Ag3VTe4 (space group P-43m, No. 215) / r2SCAN / lowest optical phonon at the zone centre (negative if imaginary): 33.93 cm⁻¹
ScBiS3 (space group R3c, No. 161), -1.6% axial strain in the [1-100] direction / PBEsol / lowest optical phonon at the zone centre (negative if imaginary): 57.87 cm⁻¹
B2PAs (space group P-4m2, No. 115), pressurized to 12 GPa / SOGGA11 / lowest optical phonon at the zone centre (negative if imaginary): 230.2 cm⁻¹
CsNaHgS2 (space group I-4m2, No. 119) / PBEsol / lowest optical phonon at the zone centre (negative if imaginary): 40.39 cm⁻¹